cubic V₆ZnAu in #200 by PBEsol -> lowest optical-branch frequency at the BZ center (negative for an imaginary mode) 116.7 cm-1
tetragonal PtS in #84, ε_[110] = -3%, uniaxial by r2SCAN+rVV10 -> E_strain 7.626 meV per atom, applied uniaxial stress (σ > 0 for tension) -4.714 GPa
SrPdO3 in P63mc by LAK (remark: doubtful: it includes the strain energy of another functional's geometry) -> E_f -1.6 eV per atom
cubic Rh₂CuAl in #225 by LDA (remark: without LO-TO splitting) -> highest optical phonon frequency at Γ 317 cm-1
Pb5SnS4Se2 in P-3m1, +2.4% biaxial strain in the (11-20) plane by r2SCAN -> a 4.313 Å, lattice parameter c 21.35 Å, ρ_calc 7.109 g/cm³, average distance from each atom to its closest neighbor 3.003 Å, shortest Se–neighbor distance in the first coordination shell 3.080 Å, longest Se bond length in the first coordination shell 3.131 Å
monoclinic Y₄Si₃Ge in #8 by PBEsol -> cell volume per atom 21 Å3/atom
tetragonal Ti₂IrAg in #123 by HISS+SOC -> cell volume per atom 16 Å3/atom
tetragonal TiSiC₂ in #115, ε_[100] = +0.8%, uniaxial by N12-SX -> calculated minimum direct band gap 1.796 eV
Mg2Zn2S3Te in R3m by LAK (remark: doubtful: it includes the strain energy of another functional's geometry) -> E_f -1.1 eV per atom
Sr3Mg2Cu2As4 in P-3m1 by TASK -> calculated minimum direct band gap 1.360 eV
orthorhombic LaAuSe₂ in #58 by PET-OMat-S (machine-learned potential) (remark: without LO-TO splitting) -> highest optical phonon frequency at Γ 221 cm-1
rhombohedral Mg₂Cd₃S₅ in #160, P = 0.5 GPa by r2SCAN (remark: without LO-TO splitting) -> highest optical phonon frequency at Γ 396 cm-1
cubic ZrNbAl₄ in #216 by r2SCAN (remark: without LO-TO splitting) -> highest optical phonon frequency at Γ 524 cm-1
monoclinic Y₂ZnIn₃ in #8 by PBEsol -> average first-shell bond length around the Y site 3.400 Å
tetragonal Ca₂PdIn in #123 by PBEsol -> electronic density of states near the Fermi level (within about 0.2 eV) 0.480 states/eV per atom, Hill shear modulus 20.99 GPa, Hill-averaged Young's modulus 54.96 GPa, elastic stiffness c11 75.03 GPa, elastic stiffness c12 30.46 GPa, elastic stiffness c13 42.58 GPa
BeZnTe2 in I-42d by HSE06 -> CBM effective mass 0.33 m₀